Calculated properties

When O-site C complexed with interstitial Cu in quartz (silica) (P3_221) (charge 0, spin 1/2, about C1 symmetry, nucleus: Cu with 1 C at 1.82 Å and 1 O at 1.94 Å, part of the defect, 1.82 Å from the atom with the most spin) is calculated with HSE06 (remark: transition-metal guests' couplings missed their lab check; the orbital term is left out, and may be large), the ⁶³Cu anisotropic HFCC T with A∥ = A_iso + 2T is -53.8 MHz. When Cu on Al's site in alpha-Al2O3 (R-3c) (charge +1, spin 1/2, about C1 symmetry, nucleus: Cu with 6 O at 1.86 to 1.99 Å, part of the defect and with the most spin) is calculated with HSE06 (remark: transition-metal guests' couplings missed their lab check; the orbital term is left out, and may be large), the ⁶³Cu anisotropic HFCC T with A∥ = A_iso + 2T is -150 MHz.